Computed values

r²SCAN on HSE06 geometries predicts that hafnium on the silicon site paired with an oxygen vacancy defect in α-quartz silicon dioxide (charge +1, spin 1/2, about C1 symmetry, nucleus: O with 1 Si at 1.62 Å and 1 Hf at 1.88 Å, 4.02 Å from the atom with the most spin) (remark: this charge is never the stable one; in a test radical the isotropic part was over 25% off the all-electron value) has an isotropic ¹⁷O hyperfine constant A$_{iso}$ of -3.85 MHz and an electron–nuclear dipolar coupling constant T for ¹⁷O (A∥ = A$_{iso}$ + 2T) of -0.47 MHz.
r²SCAN on HSE06 geometries gives indium on the hafnium site paired with an oxygen vacancy defect in monoclinic hafnium dioxide (charge +2, spin 1/2, on the O site with 3 Hf at a mean 2.08 Å, about C1 symmetry, nucleus: O with 2 Hf at 2.03 to 2.16 Å and 1 In at 2.12 Å, 2.67 Å from the atom with the most spin) (remark: in a test radical the isotropic part was over 25% off the all-electron value) an isotropic ¹⁷O hyperfine constant A$_{iso}$ of -14.9 MHz and an electron–nuclear dipolar coupling constant T for ¹⁷O (A∥ = A$_{iso}$ + 2T) of -14.4 MHz.